First-principles data

* amorphous SiO$_{2}$ surface with 1.4 free OH/nm², etch step (*O)3Si(OH) + HF(g) + H2O(g) → (*O)2SiF(OH) + *OH + H2O(g) (HF breaking the Si-O back bond, with H2O as the proton's relay), at the Si that starts bonded to O at 1.62, O at 1.64, O at 1.64 and O at 1.66 Å, whose 1.66 Å bond breaks, 1.45 nm² cell: HSE06-D3(BJ)//r²SCAN+rVV10 (remark: r2SCAN+rVV10 missed its lab check on barriers; a lower path may exist; one patch of a glass that a learned potential made; one site of one small amorphous model; the saddle covers only part of the step; the surface is metastable, as it has a lower form) energy barrier from the adsorbed reactants to the transition state 0.66 eV, relative TS energy (separated reactants = 0) -0.50 eV, E$_{a}$,rev (from adsorbed products) 2.25 eV, effective activation energy E$_{a}$,eff (largest rise from any state to any subsequent state, desorption included) 0.66 eV